Calculated properties

PET-MAD-S 1.6 (machine-learned potential) run on WNbO4 in Cmmm (remark: without LO-TO splitting) finished: ω_max(Γ) = 713 cm-1
PET-MAD-S 1.6 (machine-learned potential) run on AlIn2P2Sb in P-3m1 (remark: without LO-TO splitting) finished: ω_max(Γ) = 272 cm-1
PET-OMAD-S (machine-learned potential) run on ordered Mg0.5Zn0.5Se in R3m (remark: without LO-TO splitting) finished: ω_max(Γ) = 289 cm-1
PET-OMAD-S+D3(BJ) (machine-learned potential) run on Sb2STe2 in R3m (remark: without LO-TO splitting) finished: ω_max(Γ) = 212 cm-1
GGA-PBEsol run on Ti2N2O in Cc (remark: without LO-TO splitting) finished: ω_max(Γ) = 823 cm-1
PBE+D3(BJ) run on InGaSSe in R3m (remark: without LO-TO splitting) finished: ω_max(Γ) = 301 cm-1
PET-OMat-S (machine-learned potential) run on Cu2Ni3Co2 in R3m (remark: without LO-TO splitting) finished: ω_max(Γ) = 285 cm-1
MACE-MPA-0 (machine-learned potential) run on FePd (iron palladium) in R-3m (remark: without LO-TO splitting) finished: ω_max(Γ) = 225 cm-1
PET-OMAD-S (machine-learned potential) run on Al2CS in R3m (remark: without LO-TO splitting) finished: ω_max(Γ) = 727 cm-1
SevenNet-0 (machine-learned potential) run on BiInAuNi2 in P3m1 (remark: without LO-TO splitting) finished: ω_max(Γ) = 169 cm-1
PET-OMAD-S+D3(BJ) (machine-learned potential) run on WMoS2Te2 in Cm (remark: without LO-TO splitting) finished: ω_max(Γ) = 403 cm-1
PET-OMat-S (machine-learned potential) run on NbZrHfN3 in I4mm (remark: without LO-TO splitting) finished: ω_max(Γ) = 551 cm-1
GGA-PBEsol run on Al2W3TiC2 in P3m1 (remark: without LO-TO splitting) finished: ω_max(Γ) = 709 cm-1
EAM (force field) run on Al2AgNi in C2/m (remark: doubtful: it relaxed to a cell whose proportions differ from the given one's by over 8%; without LO-TO splitting) finished: ω_max(Γ) = 307 cm-1
SevenNet-0 (machine-learned potential) run on Mo2CSi in Pmn2_1 (remark: without LO-TO splitting) finished: ω_max(Γ) = 694 cm-1
PBE+D3(BJ) run on ordered In0.5Ga0.5Se0.5Te0.5 in Cm (remark: without LO-TO splitting) finished: ω_max(Γ) = 268 cm-1